Simulation summary

Within r2SCAN shifted to the HSE06 gap, RbH2PO3Se in Cm is found to have a refractive index at 589 nm (at 33° from a) of 1.68, a refractive index at 589 nm (along b) of 1.69 and a refractive index at 589 nm (at 16° from c) of 1.85.
CaNH (calcium imide) in #62 was studied in r2SCAN shifted to the HSE06 gap, where its refractive index at 589 nm (along a) equals 2.01, its refractive index at 589 nm (along b) equals 2.05 and its refractive index at 589 nm (along c) equals 2.04.
Li7N4H5 in #33 was studied in r2SCAN shifted to the HSE06 gap, where its refractive index at 589 nm (along a) equals 1.79, its refractive index at 589 nm (along b) equals 1.81 and its refractive index at 589 nm (along c) equals 1.78.
Cd2SrBaO2S2 in #156 was studied in r2SCAN shifted to the HSE06 gap, where its refractive index at 589 nm (across c) equals 2.23 and its refractive index at 589 nm (along c) equals 2.11.
Within r2SCAN+U shifted to the HSE06 gap, GdCrSeO6 in P-31c is found to have a refractive index at 589 nm (across c) of 2.08 and a refractive index at 589 nm (along c) of 1.98.
Within r2SCAN shifted to the HSE06 gap, Mo2RuSe4 in #2 is found to have a refractive index at 589 nm (at 11° from c) of 3.81, a refractive index at 589 nm (at 14° from b) of 4.19 and a refractive index at 589 nm (nearly perpendicular to the bc plane) of 4.67.
Within r2SCAN+rVV10 shifted to the HSE06 gap, C26H32N8O6S2 in #2 is found to have a refractive index at 589 nm (at 16° from c) of 1.66, a refractive index at 589 nm (at 34° from b) of 1.74 and a refractive index at 589 nm (at 28° from a) of 1.85.
Within r2SCAN shifted to the HSE06 gap, EuSrNa2F8 in #119 is found to have a refractive index at 589 nm (across c) of 1.35 and a refractive index at 589 nm (along c) of 1.44.
Within r2SCAN+rVV10 shifted to the HSE06 gap, OsRb2Br4F2 in #12 is found to have a refractive index at 589 nm (at 48° from a) of 1.74, a refractive index at 589 nm (along b) of 1.95 and a refractive index at 589 nm (at 10° from c) of 1.97.
Within r2SCAN+rVV10 shifted to the HSE06 gap, PdAg2Br4 in #64 is found to have a refractive index at 589 nm (along a) of 2.68, a refractive index at 589 nm (along b) of 2.93 and a refractive index at 589 nm (along c) of 3.01.
Within r2SCAN+rVV10 shifted to the HSE06 gap, PuCaCl6 in #148 is found to have a refractive index at 589 nm (across c) of 1.85 and a refractive index at 589 nm (along c) of 1.91.
C14H10CoN8O2 in #12 was studied in r2SCAN+rVV10 shifted to the HSE06 gap, where its refractive index at 589 nm (at 17° from a) equals 1.70, its refractive index at 589 nm (along b) equals 1.74 and its refractive index at 589 nm (at 36° from c) equals 1.79.